[DFT-r2SCAN] RhAl5 (I4/mcm): plasma frequency = 3.07 eV, rms electron group velocity at EF = 4.50 ×10⁵ m/s, ρ0λ product = 25.4 ×10⁻¹⁶ Ω m², lowest free-carrier plasma energy = 2.86 eV, maximum plasma frequency = 3.17 eV, best-axis ρλ = 24.2 ×10⁻¹⁶ Ω m²
[DFT-r2SCAN] monoclinic RhTi4S8 (C2/m): plasma frequency = 2.08 eV, rms electron group velocity at EF = 2.52 ×10⁵ m/s, ρ0λ product = 31.5 ×10⁻¹⁶ Ω m², lowest free-carrier plasma energy = 1.67 eV, maximum plasma frequency = 2.65 eV, best-axis ρλ = 20.9 ×10⁻¹⁶ Ω m²
[DFT-r2SCAN] tetragonal Pt6AgZn (P4/mmm): plasma frequency = 5.94 eV, rms electron group velocity at EF = 5.11 ×10⁵ m/s, ρ0λ product = 7.96 ×10⁻¹⁶ Ω m², lowest free-carrier plasma energy = 5.86 eV, maximum plasma frequency = 6.09 eV, best-axis ρλ = 7.81 ×10⁻¹⁶ Ω m²
[DFT-r2SCAN] orthorhombic La3Mg4Rh4 (Immm): plasma frequency = 3.31 eV, rms electron group velocity at EF = 4.61 ×10⁵ m/s, ρ0λ product = 22.5 ×10⁻¹⁶ Ω m², lowest free-carrier plasma energy = 2.78 eV, maximum plasma frequency = 3.61 eV, best-axis ρλ = 19.2 ×10⁻¹⁶ Ω m²